compound & system & theory & remark & activation energy of the defect's diffusivity (charge +1, 100 to 400 °C) [eV] & log10 of the diffusivity's Arrhenius prefactor in cm²/s (charge +1, 100 to 400 °C) \\
\hline
low-density a-InGaZnO$_4$ (4.75 g/cm³) with interstitial H & 168-atom cell, configuration 3 & HISS + transition-state theory with r²SCAN prefactors & a learned potential made the glass; the activation energy is too high, to judge by measurements & 1.75 & -1.9 \\